Hf2Ag (I4/mmm) by DFT (r2SCAN) => TCR at 300 K 0.35 % per K, resistivity ρ at T = 77 K 3.6 uOhm cm, 8 nm wire resistivity at 300 K along the best of three axes 40 uOhm cm, current-weighted electron mean free path at 300 K 13 nm, Drude relaxation time at 300 K 20 fs, κe (Wiedemann–Franz, 300 K) 40 W/m·K
BaRuIrGe2 (I-4m2) by DFT (r2SCAN) => TCR at 300 K 0.36 % per K, resistivity ρ at T = 77 K 4.3 uOhm cm, 8 nm wire resistivity at 300 K along the best of three axes 25 uOhm cm, current-weighted electron mean free path at 300 K 9.4 nm, Drude relaxation time at 300 K 16 fs, κe (Wiedemann–Franz, 300 K) 30 W/m·K
Pt2Sn3 (P63/mmc) by DFT (r2SCAN) => TCR at 300 K 0.34 % per K, resistivity ρ at T = 77 K 3.2 uOhm cm, 8 nm wire resistivity at 300 K along the best of three axes 26 uOhm cm, current-weighted electron mean free path at 300 K 11 nm, Drude relaxation time at 300 K 10 fs, κe (Wiedemann–Franz, 300 K) 49 W/m·K
D022 hafnium trialuminide by DFT (r2SCAN) => TCR at 300 K 0.39 % per K, resistivity ρ at T = 77 K 1.0 uOhm cm, 8 nm wire resistivity at 300 K along the best of three axes 27 uOhm cm, current-weighted electron mean free path at 300 K 17 nm, Drude relaxation time at 300 K 21 fs, κe (Wiedemann–Franz, 300 K) 77 W/m·K
SnSr (Cmcm) by DFT (r2SCAN) => TCR at 300 K 0.35 % per K, resistivity ρ at T = 77 K 9.2 uOhm cm, 8 nm wire resistivity at 300 K along the best of three axes 56 uOhm cm, current-weighted electron mean free path at 300 K 10 nm, Drude relaxation time at 300 K 17 fs, κe (Wiedemann–Franz, 300 K) 16 W/m·K
Ag2IrMg2 (I4/mmm) by PBEsol with spin–orbit coupling => TCR at 300 K 0.35 % per K, resistivity ρ at T = 77 K 1.6 uOhm cm, 8 nm wire resistivity at 300 K along the best of three axes 23 uOhm cm, current-weighted electron mean free path at 300 K 18 nm, Drude relaxation time at 300 K 19 fs, κe (Wiedemann–Franz, 300 K) 93 W/m·K
HfNTa (P4/nmm) by DFT (r2SCAN) => TCR at 300 K 0.39 % per K, resistivity ρ at T = 77 K 3.9 uOhm cm, 8 nm wire resistivity at 300 K along the best of three axes 40 uOhm cm, current-weighted electron mean free path at 300 K 5.1 nm, Drude relaxation time at 300 K 7.0 fs, κe (Wiedemann–Franz, 300 K) 28 W/m·K
Au2Na (Fd-3m) by DFT (r2SCAN) => TCR at 300 K 0.34 % per K, resistivity ρ at T = 77 K 2.3 uOhm cm, 8 nm wire resistivity at 300 K along the best of three axes 33 uOhm cm, current-weighted electron mean free path at 300 K 15 nm, Drude relaxation time at 300 K 14 fs, κe (Wiedemann–Franz, 300 K) 71 W/m·K
Cu6Sn5 (C2/c) by DFT-PBEsol => TCR at 300 K 0.35 % per K, resistivity ρ at T = 77 K 2.2 uOhm cm, 8 nm wire resistivity at 300 K along the best of three axes 22 uOhm cm, current-weighted electron mean free path at 300 K 12 nm, Drude relaxation time at 300 K 13 fs, κe (Wiedemann–Franz, 300 K) 65 W/m·K
1T-cobalt ditelluride by PBEsol with spin–orbit coupling => TCR at 300 K 0.36 % per K, resistivity ρ at T = 77 K 4.5 uOhm cm, 8 nm wire resistivity at 300 K along the best of three axes 35 uOhm cm, current-weighted electron mean free path at 300 K 6.5 nm, Drude relaxation time at 300 K 9.8 fs, κe (Wiedemann–Franz, 300 K) 29 W/m·K
PdSmTl (P-62m) by DFT (r2SCAN) => TCR at 300 K 0.34 % per K, resistivity ρ at T = 77 K 11 uOhm cm, 8 nm wire resistivity at 300 K along the best of three axes 37 uOhm cm, current-weighted electron mean free path at 300 K 4.7 nm, Drude relaxation time at 300 K 8.0 fs, κe (Wiedemann–Franz, 300 K) 14 W/m·K
B2Co2Pr (I4/mmm) by DFT (r2SCAN) => TCR at 300 K 0.42 % per K, resistivity ρ at T = 77 K 2.2 uOhm cm, 8 nm wire resistivity at 300 K along the best of three axes 28 uOhm cm, current-weighted electron mean free path at 300 K 8.3 nm, Drude relaxation time at 300 K 16 fs, κe (Wiedemann–Franz, 300 K) 40 W/m·K
DyIn4Pt4 (P6_3/mmc) by DFT (r2SCAN) => TCR at 300 K 0.35 % per K, resistivity ρ at T = 77 K 3.0 uOhm cm, 8 nm wire resistivity at 300 K along the best of three axes 22 uOhm cm, current-weighted electron mean free path at 300 K 10 nm, Drude relaxation time at 300 K 13 fs, κe (Wiedemann–Franz, 300 K) 50 W/m·K
V3GeC (Cmcm) by DFT (r2SCAN) => TCR at 300 K 0.41 % per K, resistivity ρ at T = 77 K 5.2 uOhm cm, 8 nm wire resistivity at 300 K along the best of three axes 37 uOhm cm, current-weighted electron mean free path at 300 K 3.1 nm, Drude relaxation time at 300 K 9.9 fs, κe (Wiedemann–Franz, 300 K) 14 W/m·K
Al4C5Zr2 (R-3m) by DFT (r2SCAN) => TCR at 300 K 0.48 % per K, resistivity ρ at T = 77 K 4.1 uOhm cm, 8 nm wire resistivity at 300 K along the best of three axes 72 uOhm cm, current-weighted electron mean free path at 300 K 7.8 nm, Drude relaxation time at 300 K 16 fs, κe (Wiedemann–Franz, 300 K) 13 W/m·K
L21 AgAuZn2 by PBEsol with spin–orbit coupling => TCR at 300 K 0.34 % per K, resistivity ρ at T = 77 K 1.6 uOhm cm, 8 nm wire resistivity at 300 K along the best of three axes 18 uOhm cm, current-weighted electron mean free path at 300 K 13 nm, Drude relaxation time at 300 K 8.4 fs, κe (Wiedemann–Franz, 300 K) 100 W/m·K